SiO2 (P6222), -1.2% biaxial strain in the (10-10) plane by PBEsol -> energy relative to the unstrained cell 2.819 meV/atom, mean in-plane stress, positive in tension -2.489 GPa
Bi2WO6 (BWO) (Cmce), +2% uniaxial strain along [001] by PBEsol -> energy relative to the unstrained cell 3.305 meV/atom, uniaxial stress, positive in tension 4.118 GPa